First-principles data

[HSE06] V4CN [C2/m, monoclinic], fixed Ta4CN cell: calculated band-gap energy = 0.0 eV
[HSE06+D3(BJ)] GaSbSeTe2 [C2/m, monoclinic] (remark: doubtful: it relaxed to a cell whose proportions differ from the given one's by over 8%): E_form = -0.3 eV atom⁻¹
[PBEsol] Mg3Mn3Se4Te2 [P3m1, trigonal] (remark: not the ground state): lowest q = 0 optical phonon frequency ν_opt (minus sign if imaginary) = 20.94 1/cm
[PBEsol] Ag2GaAlO4 [P-3m1, trigonal]: G_VRH = 55.73 GPa, E_Hill = 150.1 GPa, elastic stiffness constant C11 = 269.9 GPa, elastic stiffness constant C12 = 88.19 GPa, elastic stiffness constant C13 = 80.02 GPa
[WC] KNa2AuSe2 [Pnnm, orthorhombic] (remark: doubtful: it relaxed to a cell whose proportions differ from the given one's by over 8%): lowest q = 0 optical phonon frequency ν_opt (minus sign if imaginary) = 35.98 1/cm
[SevenNet-0 (machine-learned potential)] SrYGa4 [I-4m2, tetragonal] (remark: without LO-TO splitting): highest Γ-point phonon frequency = 211 1/cm
[r2SCAN] Nb5Ni [Cmmm, orthorhombic] (remark: without LO-TO splitting): highest Γ-point phonon frequency = 249 1/cm
[r2SCAN] ordered Cd0.5Hg0.5Te [R3m, rhombohedral]: average volume per atom = 35 Å3/atom
[PBEsol] MgCdZnS3 [Cm, monoclinic]: average volume per atom = 22 Å3/atom
[DD-r2SCANH] PdTeO3 [P2_1/m, monoclinic], (001) in-plane biaxial strain of -0.5%: calculated band-gap energy = 2.2 eV
[r2SCAN] rubidium hydrosulfide (RbHS) [Cmcm, orthorhombic]: calculated band-gap energy = 3.6 eV
[LDA] CaRu2Ge2 [I4/mmm, tetragonal]: density of states within about 0.2 eV of the Fermi energy = 0.478 states/eV per atom
[HSE06] LiAgO2 [C2/m]: E_form = -0.7 eV atom⁻¹
[rMS-RPBEl] RuCo3Ni2 [P3m1]: average volume per atom = 11 Å3/atom
[SCAN] Rb2TaMnF6 [Fm-3m, cubic] (remark: doubtful: the gap is so narrow that the bands may be crossed or inverted): calculated band-gap energy = 0.0 eV
[HSE06] Cd3HgSeS2Te [Cm, monoclinic]: E_form = -0.6 eV atom⁻¹